Calculated properties

| Crystal | System | Theory | Remark | ΔEB(Ga 2p) with respect to the pristine-film Ga average [eV] |
|---|---|---|---|---|
| amorphous-phase Ga2O3 | Ga atom (neighbours O at 1.87, 1.88 and 1.97 Å; H at 1.57 Å; nearest metal Ga at 3.07 Å; 1.57 Å from the defect) at interstitial H (charge -1; as H on metal; nearest metals Ga at 1.6 Å, Ga at 2.2 Å, Ga at 2.5 Å, Ga at 2.6 Å and Ga at 3.2 Å) | LAK ΔSCF on r2SCAN geometries | not checked against measurements; a learned potential made the glass; usually not the lowest form at this charge; includes a lasting rearrangement of the glass; without the cell's charged background, about 0.2 eV higher per unit of positive charge | 0.11 |